Computed values

cinnabar cadmium telluride, Ca_Cd, 1/12 substitution
functional: DFT-LDA
remark: doubtful: it includes the strain energy of another functional's geometry
substitutional energy: -2.24 eV

Ca2Cu4AlGe3 (C222), Ag_Cu (site 3 of 3), 1/12 substitution
functional: HSE
substitutional energy: 0.37 eV

Cs2Zn3S4 (Ibam), Al_Zn (site 2 of 2), 1/12 substitution
functional: r²SCAN+rVV10
substitutional energy: 1.21 eV

Zn3SbI3 (Pm), Bi substituting for Sb, 1 in 4
functional: r²SCAN
substitutional energy: 0.58 eV